Simulation summary

compound & symmetry & system & method & remark & substitution energy E$_{sub}$ [eV] \\
\hline
cubic Hf$_{2}$RuRh & Fm$\bar{3}$m, no. 225 & iron replacing rhodium, substitution level 1/8 & MS-PBEl & doubtful: it includes the strain energy of another functional's geometry & 0.88 \\